First-principles data

With HSE, we obtain for Pb2ZnSe2Te (space group P-3m1) (with the lattice vectors of Pb2CdSe2Te) a calculated bandgap energy of 0.49 eV.